Compound & Space group & System & Method & Remark & Result \\
\hline
Ag$_2$MnCr$_2$S$_6$(110) surface & #12 & 10.1 Å thick film & WC & - & highest spin moment of any atom 3.247 Bohr magnetons \\
VNiP & #189 & nickel-site copper (Cu$_{\mathrm{Ni}}$), 1/9 substitution & OFR2 & doubtful: the average over energy may be far from the value at the Fermi level itself, and can even change the other way & electronic DOS in a window of about ±0.4 eV centered on the Fermi energy 0.900 states/eV per atom \\
Nb4Mo5 & P-3m1 & neutral Mo vacancy (next to 1 Mo and 7 Nb), 36-atom cell, Nb-rich & AM05 & doubtful: it includes the strain energy of another functional's geometry & formation energy E$_f$ 3.4 eV \\
α-NaCoO$_2$(11$\bar{2}$0) surface & - & 7.2 Å thick film & GGA-PBEsol & doubtful & E$_{vac}$ − E$_{VBM}$ 3.6 eV \\
MnSb2 & Pa-3 & - & SevenNet-0 (machine-learned potential) & - & bulk modulus B$_0$ 55 GPa \\
Ge$_5$S$_2$SeTe$_2$(010) surface & #8 & 4.0 Å thick film & HISS & - & E$_{vac}$ − E$_{VBM}$ 5.5 eV \\
Pt$_2$AgSe$_4$ & #141 & selenium-site nitrogen (N$_{\mathrm{Se}}$), 1/16 substitution & GGA-PBEsol & - & electronic DOS in a window of about ±0.4 eV centered on the Fermi energy 0.397 states/eV per atom \\
Y$_2$ScInN & #123 & - & HSE & - & electronic DOS in a window of about ±0.4 eV centered on the Fermi energy 0.412 states/eV per atom \\
Pd$_2$CuSn & #123 & tin-site lead (Pb$_{\mathrm{Sn}}$), Pb doping level: 12.5% & r²SCAN & - & electronic DOS in a window of about ±0.4 eV centered on the Fermi energy 0.402 states/eV per atom \\
In$_5$Ga$_3$P$_4$As$_4$ & #8 & neutral gallium-on-indium antisite defect (Ga$_{\mathrm{In}}$) (site 2 of 5), 32-atom supercell & evGW@r2SCAN & - & calculated largest energy gap near the Fermi level 1.072 eV; calculated energy gap between occupied and unoccupied states 1.072 eV \\
Cu$_2$ZnBr$_4$ & #121 & - & HSEsol & - & calculated energy gap 2.7 eV \\
YNi2CuGa4 & R-3m & (10-10) surface, 5.8 Å film & r²SCAN & doubtful: the cells may differ in a second way, such as a distortion that only some of them made, so their differences needn't come from the stated change & surface energy γ 1.5 J m-2 \\
Cs$_2$RhF$_4$Cl$_2$(100) surface & #139 & 6.9 Å thick film & PBEsol+DMFT & - & largest long-lived d-shell local moment in the paramagnetic state 0.834 Bohr magnetons; largest equal-time local magnetic moment of any d shell 1.364 Bohr magnetons \\
MnPdO$_4$ & #14 & neutral oxygen vacancy defect (Vac$_{\mathrm{O}}$) (next to 2 Mn and 1 Pd), 36-atom cell, μ$_i$ = μ$_i$(pure element) & r²SCAN & - & formation energy E$_f$ 2.2 eV \\
Fe$_4$CoPd$_2$Ni & #139 & - & HISS & - & calculated energy gap 0.0 eV \\
Cs$_2$KI$_3$(11$\bar{2}$0) surface & #164 & 10.5 Å thick film & r2SCAN+D3(BJ)+SOC & - & E$_{vac}$ − E$_{VBM}$ 5.2 eV \\